First-principles data

| compound | space group | system | method | remark | result |
|---|---|---|---|---|---|
| NbWSe₃S | Cm, #8 | - | GFN1-xTB (tight binding) | - | N(E) within ~0.4 eV of E_F 0.549 states/eV per atom; highest Γ-point phonon frequency of the simulation cell 369.9 cm^-1; ΔH_mix relative to NbWS₄ (Pm) and NbWSe₄ (Pm) -22.66 meV atom⁻¹ |
| HfZr3N4 | Imm2 | neutral Hf vacancy, 32-atom cell | DFT (r2SCAN) | - | N(E) within ~0.4 eV of E_F 0.263 states/eV per atom |
| Ta₂Nb₃CN₄ | Cm, #8 | - | PW91 | - | N(E) within ~0.4 eV of E_F 0.296 states/eV per atom |
| CuBi | P6₃/mmc, #194 | Mg atom occupying a Bi lattice site, 1 out of 16 | DFT (PBEsol) | doubtful: the average over energy may be far from the value at the Fermi level itself, and can even change the other way | N(E) within ~0.4 eV of E_F 0.385 states/eV per atom |
| HfTi₅N₆ | P1̄, #2 | Bi atom occupying a Ti lattice site (site 1 of 3), 1 out of 15 | DFT (r2SCAN) | - | N(E) within ~0.4 eV of E_F 0.395 states/eV per atom |
| HfZrCN | P3m1, #156 | neutral H interstitial, 36-atom supercell | vdW-DF-cx | - | N(E) within ~0.4 eV of E_F 0.292 states/eV per atom |
| TaNbC | P3m1, #156 | neutral Ta vacancy, 27-atom supercell | DFT (r2SCAN) | - | N(E) within ~0.4 eV of E_F 0.421 states/eV per atom |
| rock-salt ZrC | - | neutral Zr vacancy, 32-atom supercell | DFT (PBE) | - | N(E) within ~0.4 eV of E_F 0.269 states/eV per atom |
| RuRhAl₂ | P4/mmm, #123 | neutral Ru vacancy, 32-atom supercell | DFT (PBEsol) | - | N(E) within ~0.4 eV of E_F 0.383 states/eV per atom |
| FeNiB2 | I-4m2 | neutral O interstitial, 32-atom cell | DFT (r2SCAN) | - | N(E) within ~0.4 eV of E_F 0.413 states/eV per atom; electron spin polarization in an energy window around E_F -10.03 %; net magnetic moment of the simulation cell (spin only) 11.08 μ_B; max. atomic spin moment m_s 1.544 μ_B |
| tetragonal LaC₂ | I4/mmm, #139 | - | DFT (PBEsol) | - | N(E) within ~0.4 eV of E_F 0.322 states/eV per atom |
| filled skutterudite LaRu₄P₁₂ | - | Co atom occupying a Ru lattice site, 1 out of 8 | r2SCAN+rVV10 | doubtful | N(E) within ~0.4 eV of E_F 0.171 states/eV per atom |
| TaWS3Te | P3m1 | Cl substituting for S (site 3 of 3), 8.33% Cl | rev-vdW-DF2 | - | N(E) within ~0.4 eV of E_F 0.311 states/eV per atom |
| PtNi₂Al₃ | Cmmm, #65 | Ga atom occupying an Al lattice site (14-fold site), 16.7% Ga-doped | DFT (LDA) | - | N(E) within ~0.4 eV of E_F 0.376 states/eV per atom |
| TaGe2 | P3212 | - | DFT (r2SCAN) | - | N(E) within ~0.4 eV of E_F 0.300 states/eV per atom |
| SnGe4C | Cm | - | PBE+D3(BJ) | - | N(E) within ~0.4 eV of E_F 0.138 states/eV per atom |